low-cristobalite SiO2(101) (single-silanol coverage: 4.9 nm⁻²), band of the Hf-O stretch of O bonded to C and Hf (mixed with the Hf-C stretch of CH3 bonded to Hf; one mode per cell) at the reacting site after the step O-H* + Hf(MeCp)2Me(OMe) → O-Hf(MeCp)Me(OMe)* + MeCpH, cell area 1.6 nm² | rev-vdW-DF2 (remark: such values missed their lab check in r2SCAN+rVV10; the product may have lower forms) | vibrational frequency in the harmonic approximation 457 1/cm